Calculated properties

According to r2SCAN, ordered Ba0.5Sr0.5CuP in P-3m1 has an average Bader volume of Ba of 25.8 Å^3, an average Bader volume of Sr of 18.3 Å^3, an average Bader volume of Cu of 17.0 Å^3 and an average Bader volume of P of 26.9 Å^3. According to r2SCAN+rVV10, RbTlHgTe2 in P2/c has an average Bader volume of Rb of 31.3 Å^3, an average Bader volume of Tl of 32.7 Å^3, an average Bader volume of Hg of 28.6 Å^3 and an average Bader volume of Te of 48.8 Å^3. According to r2SCAN, La2Os2Ge2C in C2/m has an average Bader volume of La of 21.6 Å^3, an average Bader volume of Os of 21.4 Å^3, an average Bader volume of Ge of 20.2 Å^3 and an average Bader volume of C of 12.0 Å^3. At the r2SCAN level, SnF3 in P42/mcm shows an average Bader volume of Sn of 14.3 Å^3 and an average Bader volume of F of 14.8 Å^3.